compound  space group  case  method  remark  result
SrCa2N2  P-3m1  -  mBEEF  -  calculated Eg 2.26 eV
AlCaCu  Pnma  (100)-oriented surface, 7.0 Å thick film  WC  doubtful: it includes the strain energy of another functional's geometry  surface formation energy 1.23 J m⁻²
CoNiCu2  P3m1  -  N12  -  mean density of states in a window of roughly ±0.4 eV centred on EF 0.901 states/eV per atom; spin polarization near EF -56.67 %; maximum local spin moment 1.507 Bohr magnetons
Co12NiPd3  P-6m2  -  HSE06  doubtful: the cells may be in different spin or electronic states, so their differences needn't come from the stated change  mean density of states in a window of roughly ±0.4 eV centred on EF 0.396 states/eV per atom; spin polarization near EF -43.39 %; maximum local spin moment 2.035 Bohr magnetons
HfTiSi2O8  Immm  neutral O vacancy (next to 1 Hf, 1 Si and 1 Ti), 48-atom cell  MGGAC  doubtful  total spin moment per cell 0.203 Bohr magnetons; maximum local spin moment 0.586 Bohr magnetons
AgC2Li  P-6m2  (11-20)-oriented surface, 7.5 Å thick film  LDA  -  E_vac − E_CBM 5.96 eV
CaNiSi3  I4mm  neutral Si vacancy (5-fold site), simulation box of 25 atoms  r²SCAN  -  mean radial shift ⟨Δr⟩ of the defect's first neighbours (negative if inward) 0.108 angstrom; displacement d_max of the most displaced host atom 0.212 angstrom
Co2MgNb  Fm-3m  (110)-oriented surface, 6.3 Å thick film  SevenNet-0 (machine-learned potential)  -  surface formation energy 1.58 J m⁻²
Hf2N8Ti5Zr  R3m  W atom occupying a Ti lattice site (site 5 of 5), x_W = 6.67%  HSE06  -  mean density of states in a window of roughly ±0.4 eV centred on EF 0.299 states/eV per atom
Ti4CrPd3  P4/mmm  (110) surface, 6.2 Å film  GGA-PBEsol  -  surface formation energy 2.10 J m⁻²
AlGaLi2SeTe3  P1  -  r²SCAN  -  polycrystalline longitudinal elastic wave velocity vl 3.560 km s⁻¹; polycrystalline shear wave velocity 1.929 km s⁻¹; Debye temperature derived from elastic moduli 210.3 K
As5Ca8S  I-4  neutral As vacancy (site 1 of 2), pure-element reservoirs, 28-atom supercell  r²SCAN  -  ΔEf 1.56 eV
Br6CdCsY  P312  (11-20)-oriented surface, 14.3 Å thick film  GGA-PBEsol  -  ionization energy 6.83 eV
InNb6S8  P3  neutral antisite S on the Nb sublattice (site 1 of 2), pure-element reservoirs, 30-atom supercell  GGA-PBEsol  -  ΔEf 3.04 eV
AuGaPt6  P4/mmm  neutral Ga vacancy, simulation box of 32 atoms  GGA-PBEsol  -  mean density of states in a window of roughly ±0.4 eV centred on EF 0.894 states/eV per atom
In3La2Te6Y  C2/m  (010)-oriented surface, 20.0 Å thick film  LDA  -  ionization energy 3.84 eV
CrLiSe2  R-3m  (11-20)-oriented surface, 14.6 Å thick film  HISS  doubtful: it includes the strain energy of another functional's geometry  surface formation energy 0.89 J m⁻²
MoPd7Rh  Fmm2  -  r²SCAN  -  average bond length from Rh to its 12 closest atoms 2.735 angstrom
Fe3ScTi2  P4/mmm  vanadium atom occupying a Ti lattice site, 1-in-8 replacement  GGA-PBEsol  -  mean density of states in a window of roughly ±0.4 eV centred on EF 0.695 states/eV per atom
Cd2Mg3O8Zn3  Cm  neutral Zn vacancy (site 2 of 3), simulation box of 32 atoms  r²SCAN  -  mean radial shift ⟨Δr⟩ of the defect's first neighbours (negative if inward) 0.221 angstrom; displacement d_max of the most displaced host atom 0.306 angstrom
brannerite (O6Ti2U)  -  (010)-oriented surface, 5.6 Å thick film  GGA-PBEsol  -  maximum local spin moment 1.556 Bohr magnetons
MnFe4Co2  Fmm2  -  r²SCAN  -  formation enthalpy 0.01 eV/atom
Zr2S3  P-31c  Ta substituting for Zr (site 2 of 3), 1 in 16  HSE03  -  mean density of states in a window of roughly ±0.4 eV centred on EF 0.369 states/eV per atom
As4BiSb3Se4  Cm  -  rev-vdW-DF2  -  calculated Eg 0.00 eV
LiNbO3-type lithium tantalate  -  Rh atom occupying a Li lattice site, 1-in-8 replacement  SevenNet-l3i5+D3(BJ) (machine-learned potential)  -  substitutional energy 5.31 eV
CuInSn  -  (101) film, about 11 Å thick ({111} on the underlying cubic axes), with Pd for the outermost In  v2-sregTM  doubtful  mean density of states in a window of roughly ±0.2 eV centred on EF 0.405 states/eV per atom
Mo3Si3Ti2  Ibam  (010)-oriented surface, 9.7 Å thick film  vdW-DF3-opt1  -  work function 4.72 eV
AuSr4Zn3  Pmm2  Pt atom occupying an Au lattice site, 1-in-4 replacement  r²SCAN  -  mean density of states in a window of roughly ±0.4 eV centred on EF 0.722 states/eV per atom
NiSe4V2  C2/m  (010)-oriented surface, 6.7 Å thick film  r2SCAN+rVV10  -  work function 5.12 eV
Co3IrZr2  R-3m  neutral Zr vacancy, pure-element reservoirs, 24-atom supercell  GGA-PBEsol  -  ΔEf 2.53 eV
MoTa5W6  Immm  (001)-oriented surface, 6.8 Å thick film  r²SCAN  -  average nearest-neighbor distance 2.735 angstrom; film thickness measured between the outermost atomic centers 4.515 angstrom; shortest interatomic contact 2.704 angstrom
Co2GeMn2Si  P-6m2  -  GGA-PBEsol  -  mean density of states in a window of roughly ±0.2 eV centred on EF 0.792 states/eV per atom; spin polarization near EF -17.16 %; maximum local spin moment 2.215 Bohr magnetons